- tetragonal YTaGe (I4/mmm, No. 139): r2SCAN a 4.015 Å, c-axis lattice parameter 15.71 Å